Calculated properties

| formula | symmetry | system | theory | remark | result |
|---|---|---|---|---|---|
| t-HfO2 (001) slab in vacuum (P42/nmc, 8 cation layers) | - | indexed on a 3.6 × 3.6 × 5.2 Å cell, with 2 H2O taken up on each face per 25 Å² cell | HSE06 on r2SCAN+rVV10 geometries | not checked against measurements; it may have no barrier to the lower form; sensitive to the arrangement of H; only metastable; the k-mesh can miss a band edge | average ionization potential of the two surfaces 7.25 eV; electron affinity χ (two-surface average) 1.28 eV; calculated band gap (counting any surface states) 5.97 eV |
| amorphous oxide of In and Ga in the atomic ratio 1:1 | - | O atom (bonded to 4 In; 3.62 Å from the defect) at interstitial H (charge +1; as a hydroxyl; nearest metals Ga at 2.3 Å, Ga at 2.3 Å, Ga at 2.5 Å, Ga at 2.9 Å and In at 3.2 Å) | r²SCAN | not checked against measurements; a learned potential made the glass; without the cell's charged background, about 0.2 eV higher per unit of positive charge; with the core hole its sign may differ | initial-state O 1s core-level binding energy shift relative to the O average in the defect-free film -0.06 eV; initial-state O 1s core-level binding energy shift relative to the same atom in the defect-free structure 0.16 eV |
| the gas-phase dissociation GeH3(NHMe)⁺ → GeH2(NHMe)⁺ + H | - | - | ωB97M-V//ωB97X-D3(BJ) | not checked against measurements | energy of dissociation at 0 K 1.72 eV |
| Langmuir–Hinshelwood step cyclo[CH(O)CH2CHCHCHCH](a) + O(a) → cyclo[CCH2CH(O)CHCHCH](a) + OH(a) over Mo(110) | - | - | harmonic transition-state theory on rev-vdW-DF2 | this method missed its lab check on barriers | log10 of the forward rate constant in s⁻¹ at 200 °C, per site at unit coverages -1.9; log10 of the forward rate constant in s⁻¹ at 300 °C, per site at unit coverages 0.7; log10 of the forward rate constant in s⁻¹ at 400 °C, per site at unit coverages 2.6; common logarithm of the rate constant of the back reaction in s⁻¹ per site, at 300 °C and unit coverages 7.0 |
| a single Ru adatom on W(110) with Cu in a quarter of its top layer | - | - | RPBE | not checked against measurements; the added element's arrangement is assumed | surface migration energy by the hopping mechanism, easiest direction 1.278 eV; energy barrier for the exchange mechanism with a surface atom 1.039 eV |
| the gas-phase reaction CH2CHCCH → CH2CCCH + H | - | - | optB88-vdW//PBE0-D3(BJ) | - | heat of reaction, ΔH, at 298 K 390.5 kJ mol⁻¹ |
| substrate-free Hf0.5Zr0.5O2 film with a thickness of 5 cation layers, cut parallel to the (001) plane of the polar Pca21 crystal | - | polar axis c, Hf and Zr in alternate planes, bare, faces named by its polarization as cut | r2SCAN on r2SCAN+rVV10 geometries | not checked against measurements; the film left that phase as it relaxed, and what it became depends on the search | surface excess energy per unit area relative to the parent crystal, averaged over both sides 1.598 J m-2; energy measured from that of the bulk P21/c monoclinic structure 582.8 meV per cation; difference in vacuum energy level, positively poled face minus negatively poled face 0.05 eV |
| dissociative electron attachment to gas-phase SnO(OH)2 producing SnO(OH)⁻ and OH | - | - | r2SCAN-D4//ωB97X-D3(BJ) | not checked against measurements | thermodynamic threshold (T = 0 K) 0.15 eV |
| H/Si(110) (H-capped everywhere but the reacting site) | - | band of the symmetric B-H stretch of BH2 bonded to Si (one mode per cell) at the reacting site after the step BH3(g) → BH2* + H* (at two bonded surface atoms (bare Si and bare Si)), 1.3 nm² cell | PBEsol | the product may have lower forms | ν̃_harm 2498 cm-1 |
| m-ZrO2 | - | F-H pair (F_O–H_i), charge +1, spin 1/2, on the O site with 3 Zr at a mean 2.09 Å, about C1 symmetry, nucleus: Zr with 7 O at 2.05 to 2.25 Å, 3.34 Å from the atom with the most spin | r2SCAN on HSE06 geometries | hardly checked against measurements for such a metal; this charge is never the stable one; much of the isotropic part may be the PAW potential's error; the isotropic part is numerically unsure by about 3 MHz; the orbital term is left out, and may be large; the isotropic part lacks core polarization; in a test radical the isotropic part was over 25% off the all-electron value | isotropic hyperfine parameter a for zirconium-91 -5.65 MHz |
| second intermediate in the aqueous cleavage of the Si-N bond of SiF3-N(SiH3)2 (a cluster model of silicon nitride) by H3PO4 with H3O⁺ | - | 3 further explicit waters, etchant at 1 mol/L, its parts already together, associative path; at this point: adduct | ωB97M-V/SMD//B3LYP-D4 | - | Wiberg bond index (WBI) for the Si-N bond to the departing group 0.46; IAO charge on the central Si atom 2.01 e; IAO charge on the leaving N -1.10 e; WBI of the newly formed Si–O bond 0.65 |
| β-phase Si3N4 (0001) surface with areal densities of 6.0 NH2/nm² and 6.0 NH/nm² | - | gain peak (mostly the bend of NH bonded to two Si; the highest in wavenumber of 3 such) in the infrared difference spectrum (after less before, reacting groups only, field normal to the surface, 20 cm-1 line width) of the step N-H* + SiH2I2 → N-SiH2I* + HI, 1.5 nm² cell | r2SCAN+rVV10 | not checked against measurements; the product may have lower forms | increase in infrared intensity per cell (equivalent single line of the same height) 92 km/mol |
| pristine Ni(100) | - | surface Ni atom (bonded to 12 Ni; 1.7 Å below the surface's top heavy atom; one of 16 alike) | RPBE ΔSCF on r2SCAN+rVV10 geometries | its calibration, in a metal, may not carry over; about the mean of a spin-split line | Ni 2p3/2 core-level binding energy (CLBE, Fermi-level reference, aligned to one measured peak) 852.10 eV |
| reaction FeI(CO)⁺(g) → Fe(CO)(g) + I⁺(g) | - | - | ωB97M-V//ωB97X-D3(BJ) | not checked against measurements; includes a large, rough spin-orbit shift; a ground state's spin is unsure | energy of dissociation at 0 K 6.04 eV |
| amorphous TiO2 with 4.1 OH per nm² | - | reaction O-H* + Ru(tmm)(CO)3 → O-Ru(CO)3(tmm·H)* (Ru(tmm)(CO)3 = tricarbonyl(trimethylenemethane)ruthenium), 1.46 nm² cell, gas at 10 Pa | transition-state theory on HSE06-D3(BJ)//r2SCAN+rVV10 | r2SCAN+rVV10 missed its lab check on sticking probabilities; one patch of a glass that a learned potential made | Arrhenius activation energy for reaction from the adsorbed state (250 °C) 1.21 eV; lg(k/s⁻¹) for the reaction starting from the adsorbed state, 250 °C 0.7; log10 of the rate constant of the reverse reaction in s⁻¹ at 250 °C -0.7; log10 of the one-way (forward) rate per site in s⁻¹ at 250 °C, with no reverse reaction -3.5 |
| clean GaN(0001) with N adatoms, strained by +3.0% in its plane | - | reaction 2 N (adatoms) → N2(g) (desorption of a group V dimer) at two adatoms in neighbouring hollows (bare N and bare N), not counting the cost of moving one adatom there from the 2×2 pattern, 1.11 nm² cell | transition-state theory on r2SCAN+rVV10 | not checked against measurements; a spin crossing wasn't calculated; the surface rearranged as it relaxed | decadic logarithm of the kinetic constant for passing over the barrier, k in s⁻¹, at 700 °C -1.3; decadic logarithm of the kinetic constant for passing over the barrier, k in s⁻¹, at 900 °C 1.3; decadic logarithm of the kinetic constant for passing over the barrier, k in s⁻¹, at 1100 °C 3.1 |
| single N adatom on the Ir(111) surface | - | - | transition-state theory on PBEsol with r2SCAN+rVV10's prefactor | the same calculation in r2SCAN+rVV10 missed its lab check on barriers | surface-diffusion hop rate per path, lowest-barrier direction, 25 °C 3.1 s⁻¹; surface-diffusion hop rate per path, lowest-barrier direction, 100 °C 1000 s⁻¹; surface-diffusion hop rate per path, lowest-barrier direction, 250 °C 770000 s⁻¹; surface-diffusion hop rate per path, lowest-barrier direction, 400 °C 3e+07 s⁻¹ |
| gaseous MoCp(allyl) | - | name: (allyl)(cyclopentadienyl)molybdenum | ωB97M-V//ωB97X-D3(BJ) | a ground state's spin is unsure | Mo(4d) character of the hole left by vertical ionisation 70 %; C(2p) character of the hole left by vertical ionisation 27 %; rms radius of the hole orbital for vertical ionization 1.6 angstrom |
| gaseous SnCl4(NH3) | - | name: amminetetrachlorotin | ωB97M-V without VV10//ωB97X-D3(BJ) | - | μ_tot 5.80 D |
| aqueous cleavage of the B-O bond of [B(OH)3-OSiH3]⁻ (a cluster model of borosilicate glass) by water | - | 3 further explicit waters, in pure water, dissociative path | ωB97M-V/SMD//B3LYP-D4 | this method missed its lab check | gas-phase electronic contribution to ΔG‡ at 25 °C -63.3 kJ mol⁻¹; continuum solvation contribution to the Gibbs energy of activation at 25 °C 57.8 kJ mol⁻¹; ΔZPE‡ at 25 °C 5.6 kJ mol⁻¹; thermal enthalpy correction to ΔG‡ (excluding ZPE) at 25 °C -1.5 kJ mol⁻¹; −TΔS‡ at 25 °C 43.1 kJ mol⁻¹ |
| 5-layer stack of WS2 in AbA BcB CaC BcB AbA stacking | - | sites lettered from the bottom, anions in capitals | rev-vdW-DF2 with spin-orbit coupling | not checked against measurements | average electrostatic potential at the atoms of layer 2 relative to those of layer 1 (layers numbered from the bottom) -51.8 mV; average electrostatic potential at the atoms of layer 3 relative to those of layer 2 (layers numbered from the bottom) -59.7 mV; average electrostatic potential at the atoms of layer 4 relative to those of layer 3 (layers numbered from the bottom) 59.7 mV; average electrostatic potential at the atoms of layer 5 relative to those of layer 4 (layers numbered from the bottom) 51.8 mV |
| gas-phase reaction Ge(OiPr)4 → GeH(OiPr)3 + Me2CO | - | - | r2SCAN-D4//PBE0-D3(BJ) | not checked against measurements | one-step enthalpic barrier at 298 K 217.8 kJ mol⁻¹ |
| non-crystalline In–Ga–Zn oxide with [In]:[Ga]:[Zn] = 1:3:2 | - | O atom (bonded to 2 Ga and 1 Zn at 1.82 to 2.00 Å) (the lower in coupling of 2 such), defect-free, quenched sample 7 | r²SCAN | such values missed their lab check; a learned potential made the glass | ¹⁷O NMR quadrupolar coupling parameter C_Q 5.43 MHz; quadrupole asymmetry parameter η 0.35 |
| 3C-SiC | F-43m | Na on C's site, charge +3, Na relaxed off the site, no free-carrier scattering | PBEsol (partly with r2SCAN force constants) + T-matrix and Boltzmann transport | the same calculation in r2SCAN missed its lab check on dopants that give free carriers; the defect's scattering is probably a little low; from a small supercell, whose images affect the defect strongly; rough, as a distortion around the defect is nearly unstable | κ_lat(300 K) at a defect concentration of 1×10¹⁷ cm⁻³ 480 W/m·K; κ_ph (T = 300 K, n_def = 1 × 10¹⁸ cm⁻³) 462 W/m·K; κ_L at 300 K with 1 × 10¹⁹ defects/cm³ 360 W/m·K; phonon thermal conductivity at 300 K and a defect density of 1 × 10²⁰ cm⁻³ 147 W/m·K |